Computed values

compound & space group & method & density of states within about 0.4 eV of the Fermi level [states/eV per atom] \\
\hline
Hf$_{3}$N$_{7}$Ti$_{4}$ & R$\bar{3}$m, rhombohedral & r2SCAN-L & 0.380 \\